| formula | space group | system | functional | remark | result | measured |
|---|---|---|---|---|---|---|
| AuGaTe2 | Pmc2_1, No. 26 | - | HSE06 | - | magnetic moment per atom 0.0 μB per atom | - |
| Cl6Rb4Sr | R-3c, No. 167 | - | HSE06 | - | calculated band-gap energy 6.4 eV | - |
| BCo10P4Pt20 | P4/m, No. 83 | - | r²SCAN | - | largest atomic magnetic moment 2.34 Bohr magnetons; magnetisation μ_0M 0.58 T; abs((N_↑ − N_↓)/(N_↑ + N_↓)) at E_F 40 %; energy of the lowest non-ferromagnetic order relative to the ferromagnetic state 14 meV per magnetic atom | - |
| ThCr2Si2-type Co2P2Sm | - | - | r²SCAN | - | G-modulus 105 GPa; E-modulus 252 GPa | - |
| AsCd7GdSe8Te7Zn8 | Cm, No. 8 | (11-3) face | r²SCAN+rVV10 | - | γ_surf 0.5 J m-2 | - |
| Pb3SiO5 | P21 | - | r²SCAN | - | volumetric mass density 8.19 g/cc; decomposition energy (negative if stable) 5 meV atom⁻¹; energy of cohesion 4.90 eV/atom | - |
| MgO4SnZn | Imma, No. 74 | (110) face | r²SCAN | - | E_ads(H2O) on a metal or metalloid ion -1.39 eV; E_ads(CO) on a metal or metalloid ion -0.56 eV; E_ads(CO) − E_ads(H2O) on a metal or metalloid ion 0.83 eV | - |
| otavite (CdCO3) | R-3c | - | r²SCAN | - | ΔE_f -1.5 eV/atom | formation enthalpy -750.6 kJ/mol (otavite, 298 K) |
| Ba5Hf12N18 | P-31m, No. 162 | - | r²SCAN | - | magnetic moment per atom 0.0 μB per atom | - |
| F64Sb16TeZn7 | C2/m, No. 12 | - | HSE06 | - | calculated band-gap energy 2.7 eV | - |
| CoP4Si3 | I-42m, No. 121 | - | r²SCAN | - | volume per atom 17 Å³/atom | - |
| potassium β-alumina (Al11KO17) | - | (0001) face, another cut | r²SCAN | may be polar | γ_surf 1.8 J m-2 | - |
| AgIMn14S14 | I-4, No. 82 | - | HSE06 | - | volume per atom 23 Å³/atom | - |
| ScZrW3C5 | Pmn21 | - | r²SCAN | - | volume per atom 11 Å³/atom | - |
| Ca3Li6MgN8P2 | P1, No. 1 | - | DD-RSH-CAM | - | calculated smallest vertical gap relative to the band gap E_g, both from DD-RSH-CAM 0.14 eV | - |
| Lu8O11 | P1, No. 1 | (-131) face | r²SCAN | may be polar | γ_surf 1.1 J m-2 | - |
| monoclinic CuNb2O6 | - | neutral O vacancy, O-rich | r²SCAN | - | E_form 3.7 eV | - |
| TlMg6Zn7Te7Se7 | R3 | (0001) surface | r²SCAN | may be polar | γ_surf 0.5 J m-2 | - |
| CuMn2O4 | Imma, No. 74 | - | r²SCAN+U | - | ΔE_f -1.7 eV/atom | - |
| CuGa4Li3O24Si8 | C2, No. 5 | (10-2) face | r²SCAN | - | γ_surf 1.3 J m-2 | - |
| BaLa2O5Zn | I4/mcm, No. 140 | - | r²SCAN | - | ΔE_f -3.1 eV/atom | - |
| O8S2Sn | Pa-3, No. 205 | - | HSE06 | - | magnetic moment per atom 0.0 μB per atom | - |
| ramsdellite-type O2Ti | - | - | revTPSS | - | ΔE_f -3.0 eV/atom | O2Ti (rutile, P42/mnm): formation enthalpy -939.73 kJ/mol (298.15 K) |
| MnSi2 | P6222 | (0001) surface, slab: large | learned potential, on a structure that it relaxed and DFT didn't | - | COOH adsorption energy from a machine learning potential (structure relaxed with that potential, not DFT) -0.76 eV; HCOO adsorption energy from a machine learning potential (structure relaxed with that potential, not DFT) -1.65 eV; COOH adsorption energy minus HCOO adsorption energy from a machine learning potential on its own optimised structure without DFT reoptimisation 0.89 eV | - |